[PBEsol ΔSCF on r²SCAN+rVV10 geometries] bare Ir(111), C atom (in C14H17Ru; bonded to H, 2 C and Ru; one of 4 alike) of reacted Ru(EtCp)2 (split into C14H17Ru (on Ir) and H (on Ir)), coverage 0.98 per nm² (remark: not checked against measurements; other products may be lower; a charge-transfer final state, so the main line may lie higher): core-level C 1s binding-energy shift (relative to C bonded to H, 2 C and Ru in gaseous Ru(EtCp)2, a mean over 8 such atoms, after adding the adsorbate-free surface's work function) = 0.31 eV
[r²SCAN ΔSCF on r²SCAN+rVV10 geometries] silanol-terminated SiO2 (α-cristobalite, (101) face) with 4.9 single ≡Si–OH sites per nm², C atom (in C4H11HfO3; bonded to 3 H and C; one of 2 alike) of the adsorbed product of the step O-Hf(OEt)3* + H2O → O-Hf(OH)(OEt)2* + EtOH (earlier: Hf(OEt)4 monomer binds at O-H and loses OEt as EtOH), coverage 0.61 per nm² (remark: not checked against measurements; the product may have lower forms): core-level C 1s binding-energy shift (relative to C bonded to 3 H and C in gaseous Hf(OEt)4) = -0.13 eV
[HSE06 ΔSCF on r²SCAN+rVV10 geometries] fluorinated monoclinic HfO2(-111) with a surface F density of 18.3 × 10¹⁴ cm⁻², C atom (bonded to 3 H and N; one of 2 alike) of intact adsorbed HNMe2, coverage 0.76 per nm² (remark: not checked against measurements; the surface is metastable, as it has a lower form; a bond of the surface opens): C 1s CLS referenced to C bonded to 3 H and N in free HNMe2 molecule = 0.26 eV
[HSE06 ΔSCF on r²SCAN+rVV10 geometries] hydroxyl-covered monoclinic ZrO2(-111) with a bridging OH density of 4.5 × 10¹⁴ cm⁻², C atom (bonded to 3 H and C; one of 4 alike) of intact adsorbed SiH2(NEt2)2, coverage 0.75 per nm² (remark: not checked against measurements; a bond of the surface opens): C 1s XPS binding-energy shift relative to C bonded to 3 H and C in gaseous bis(diethylamino)silane (BDEAS) = -0.62 eV
[HSE06 ΔSCF on r²SCAN+rVV10 geometries] amorphous Si3N4 with 4.3 F and 4.3 NH per nm², C atom (bonded to 2 C and N) of intact adsorbed aniline, coverage 0.86 per nm² (remark: not checked against measurements; one small patch, and a learned potential made the glass; the surface is metastable, as it has a lower form): ΔEB(C 1s) relative to C bound to N and 2 C in aniline(g) = -0.09 eV
[PBEsol ΔSCF on r²SCAN+rVV10 geometries] hydroxyl-terminated α-Al2O3(0001) at a bridging OH coverage of 15.3 nm⁻², C atom (in a molecule with no bond to the surface; bonded to O and Ru; one of 3 alike) of intact adsorbed tricarbonyl(1,3-cyclohexadiene)ruthenium, coverage 0.73 per nm² (remark: not checked against measurements; less sure, as electrons probably drifted into a level that the hole pulls down): core-level C 1s binding-energy shift (relative to C bonded to O and Ru in gaseous Ru(chd)(CO)3) = -0.94 eV
[HSE06 ΔSCF] nitrided SiO2 film on the polar 4H-SiC surfaces, C atom (bonded to 4 Si at 1.81 to 1.87 Å; 2.8 Å from the defect's centre; 1.5 Å into the 4H-SiC from the interface at the Si face (0001) of 4H-SiC) at interstitial H (charge -1; 0.7 Å into the amorphous SiO2 from the interface at the Si face (0001) of 4H-SiC) in a stack (remark: atoms' shifts narrowly missed their lab check; one small model of the interface): shift in the carbon 1s core-electron binding energy from its mean inside the pristine 4H-SiC = -1.00 eV
[r²SCAN ΔSCF on r²SCAN+rVV10 geometries] bare (110)-oriented surface of rutile-structured TiO2, C atom (in C2H3O2; bonded to 2 O and C) of reacted acetic acid (split into C2H3O2 (on Ti) and H (on O)), coverage 0.87 per nm² (remark: not checked against measurements; other products may be lower; less sure, as electrons probably drifted into a level that the hole pulls down): BE(C 1s) − BE(C 1s, C bonded to 2 O and C in AcOH gas) = -0.66 eV, final-state contribution to the C 1s core-level shift relative to C bonded to 2 O and C in gas-phase AcOH = -2.27 eV
[r²SCAN ΔSCF on r²SCAN+rVV10 geometries] Cl-terminated Si(100)-(2×1) (one Cl per dimer atom), C atom (in C7H6O; bonded to H and 2 C; one of 5 alike) of reacted benzaldehyde (inserted into a surface Si-Si bond), coverage 0.85 per nm² (remark: not checked against measurements; other products may be lower): core-level C 1s binding-energy shift (relative to C bonded to H and 2 C in gaseous benzaldehyde, a mean over 5 such atoms) = -1.32 eV, initial-state part of the C 1s shift (relative to C bonded to H and 2 C in gaseous benzaldehyde, a mean over 5 such atoms) = -0.09 eV, final-state (screening) part of the C 1s shift (relative to C bonded to H and 2 C in gaseous benzaldehyde, a mean over 5 such atoms) = -1.23 eV
[PBEsol ΔSCF on r²SCAN+rVV10 geometries] unterminated 4H-SiC(11-20) surface, C atom (bonded to 3 H and N; the higher in binding energy of 2 such) of intact adsorbed SiMe3(NMe2), coverage 0.93 per nm² (remark: not checked against measurements; at best metastable, as a reacted form is lower): ΔEB(C 1s) relative to C bound to one N and 3 H in gaseous (CH3)3SiN(CH3)2 = 0.07 eV
[PBEsol ΔSCF on r²SCAN+rVV10 geometries] bare CoSi2(111), ending in a Si-Co-Si trilayer, C atom (bonded to 2 H, N and C) of intact adsorbed HNEtMe, coverage 0.91 per nm² (remark: not checked against measurements): core-level C 1s binding-energy shift (relative to C bonded to 2 H, N and C in gaseous HNEtMe, after adding the adsorbate-free surface's work function) = -0.11 eV
[PBEsol ΔSCF on r²SCAN+rVV10 geometries] pristine Cu(100), C atom (in C2H5; bonded to 2 H and C, and to 2 Cu of the surface) of the adsorbed product of the step ZnEt2 → ZnEt* + Et*, coverage 0.99 per nm² (remark: not checked against measurements; the product may have lower forms): C 1s CLS (reference: C bonded to 3 H and C in gas-phase Et2Zn, work function φ of the adsorbate-free surface added) = -2.17 eV
[PBEsol ΔSCF on r²SCAN+rVV10 geometries] hydroxylated wurtzite ZnO(0001), with 5.6 bridging OH per nm², C atom (in C2H7GaNO; bonded to 3 H and N; one of 2 alike) of the adsorbed product of the step O-Ga(NMe2)2* + H2O → O-Ga(NMe2)(OH)* + HNMe2 (earlier: Ga(NMe2)3 monomer binds at O-H and loses NMe2 as HNMe2), coverage 0.92 per nm² (remark: not checked against measurements; the slab has an unscreened polarization field; the product may have lower forms): core-level C 1s binding-energy shift (relative to C bonded to 3 H and N in gaseous Ga(NMe2)3) = -2.26 eV
[HSE06 ΔSCF on r²SCAN+rVV10 geometries] Ge(100)-p(2×2) (clean, buckled dimers), C atom (in C2H6N; bonded to 3 H and N; one of 2 alike) of reacted Sn(NMe2)4 (split into C6H18N3Sn (on Ge) and C2H6N (on Ge)), coverage 0.78 per nm² (remark: not checked against measurements; other products may be lower): C 1s core-electron binding energy shift (ΔCEBE) relative to C attached to 3 H and one N in gaseous Sn(N(CH3)2)4 = -1.16 eV
[PBEsol ΔSCF on r²SCAN+rVV10 geometries] pristine Ru(0001), C atom (in C8H24N4Ta; bonded to 3 H and N; one of 8 alike) of reacted Ta(NMe2)5 (split into C8H24N4Ta (on Ru) and C2H6N (on Ru)), coverage 0.99 per nm² (remark: not checked against measurements; other products may be lower): C 1s binding energy plus the adsorbate-free surface's work function, minus the 1s binding energy of C bonded to 3 H and N in gas-phase Ta(NMe2)5 = 0.10 eV
[PBEsol ΔSCF on r²SCAN+rVV10 geometries] bare NiSi(010), in the setting Pnma, whose b is the shortest axis, C atom (bonded to H, 2 C and Hf; one of 5 alike) of intact adsorbed HfCp(NMe2)3, coverage 0.44 per nm² (remark: not checked against measurements; the thin slab distorts; the surface is metastable, as it has a lower form; a charge-transfer final state, so the main line may lie higher): core-level C 1s binding-energy shift (relative to C bonded to H, 2 C and Hf in gaseous HfCp(NMe2)3, after adding the adsorbate-free surface's work function) = 0.04 eV
[r²SCAN ΔSCF on r²SCAN+rVV10 geometries] AlN (0001) face with adsorbed fluorine (F/top-layer Al atomic ratio = 0.75), C atom (in C3H9Si; bonded to 3 H and Si; one of 3 alike) of reacted SiMe3Cl (split into C3H9Si (on F) and Cl (on Al)), coverage 1.00 per nm² (remark: not checked against measurements; the slab has an unscreened polarization field; other products may be lower): C 1s binding energy shift relative to C bonded to 3 H and one Si in gas-phase SiMe3Cl = -0.82 eV, initial-state contribution to the C 1s core-level binding-energy shift relative to C bonded to 3 H and Si in gaseous SiMe3Cl = 0.00 eV, final-state component of the C 1s XPS shift relative to C with 3 H and Si neighbors in gaseous chlorotrimethylsilane = -0.82 eV
[PBEsol ΔSCF on r²SCAN+rVV10 geometries] pristine W(110), C atom (in C8H23N4Ti; bonded to 3 H and N; one of 6 alike) of reacted Ti(NMe2)4 (split into C8H23N4Ti (on W) and H (on W)), coverage 0.88 per nm² (remark: not checked against measurements; other products may be lower; the hole is probably overscreened in this small cell; a charge-transfer final state, so the main line may lie higher): core-level C 1s binding-energy shift (relative to C bonded to 3 H and N in gaseous Ti(NMe2)4, a mean over 8 such atoms, after adding the adsorbate-free surface's work function) = 0.48 eV